Computed values

Within PBE+D3(BJ), Sn2CdZnO6 (R3, No. 146) is found to have a hole effective mass (harmonic mean over directions) of 2.648 mₑ, a Hill shear modulus of 42.60 GPa, a modulus of elasticity (Hill average) of 115.9 GPa, a highest zone-center phonon frequency of the computed cell of 596.9 cm-1, a mixing energy relative to CdSnO3 and ZnSnO3 in the R-3 structure of 8.186 meV atom⁻¹ and a Voigt-Reuss-Hill Poisson ratio ν_VRH of 0.361. Ga3InP2As2 (Fmm2, No. 42) was studied in GFN1-xTB (tight binding), where its highest zone-center phonon frequency of the computed cell equals 337.6 cm-1 and its mixing energy relative to In2PAs and Ga2PAs in the P-4m2 structure equals -127.8 meV atom⁻¹. Within PBEsol, the (001) surface of PdNiGeSi (P21) (5.6 Å film) is found to have a work function φ of 4.73 eV. Within PBE, the (11-20) surface of Ga5P2As2Sb (R3m, No. 160) (6.1 Å film) is found to have an ionisation energy of 5.06 eV. Within PBE, Sn substituting for Bi (site 3 of 3) in Bi3AlO6 (R3) (1 in 9) is found to have a total spin moment per cell of 1.001 μB and a max. atomic spin moment m_s of 0.274 μB. Cd2ZnS3 (C2) was studied in PET-OMat-S (machine-learned potential), where its V/N equals 24.0 Å^3/atom. Within revPBE+D3(BJ), 2H-SnS2 is found to have a hole effective mass (harmonic mean over directions) of 0.527 mₑ. Sn_Nb in Mo2WNbTa2 (Cmm2, No. 35) (1 in 4) was studied in PBEsol, where its density of states within about 0.4 eV of the Fermi energy equals 0.681 states/eV per atom. The (11-20) surface of CrN (P-6m2, No. 187) (9.4 Å film) was studied in vdW-DF-C09, where its calculated bandgap equals 0.00 eV. Sn_P in cristobalite-like BPO4 (1 in 5) was studied in PW91, where its total spin moment per cell equals 1 μB and its max. atomic spin moment m_s equals 0.170 μB. Pt3Te2 (I4/mmm, No. 139) was studied in PBE+D3(BJ), where its enthalpy of formation equals -0.06 eV per atom. Within r2SCAN, GaInPAs (P3m1, No. 156) is found to have a calculated largest spacing between adjacent energy levels near the Fermi level of 0.233 eV and a calculated ε(lowest unoccupied) − ε(highest occupied) of 0.233 eV. Neutral V_K (site 1 of 3) in K6Si2O7 (P21/c, No. 14) (30-atom cell) was studied in HSE06+D3(BJ)-ATM, where its calculated largest spacing between adjacent energy levels near the Fermi level equals 4.883 eV, its calculated ε(lowest unoccupied) − ε(highest occupied) equals 0.000 eV, its total spin moment per cell equals 1 μB and its max. atomic spin moment m_s equals 0.130 μB. Ti4ZrHfN6 (Pm, No. 6) was studied in MACE-MPA-0 (machine-learned potential), where its isotropic aggregate V_S equals 4.367 km/s and its elastic Debye temperature θ_D equals 661.3 K. Within PBE, the (001) surface of Sn4Ni3 (C2/m, No. 12) (10.2 Å film) is found to have a work function φ of 4.27 eV. A sheet of 3R-WS2 (R3m, No. 160) (3 layers) was studied in r2SCAN+D3(BJ), where its mean nearest-neighbour distance equals 2.405 angstrom, its z_max − z_min of the atomic positions equals 15.54 angstrom and its mean spacing of neighbouring layers equals 6.209 angstrom.